Compound & Space group & Theory & Colour CIELAB (L*) & Colour CIELAB (a*) & Colour CIELAB (b*) & Colour CIELAB (C*) \\
\hline
Sr2TlN & Cmcm & r2SCAN+rVV10 & 66 & 8 & -4 & 8 \\
ZrNb4Mo5 & #123 & r2SCAN & 79 & 3 & 1 & 3 \\
SrMgAu2Ge2 & #164 & r2SCAN & 71 & 9 & 4 & 9 \\
Zr6PtSb2 & #189 & r2SCAN & 79 & -2 & 6 & 6 \\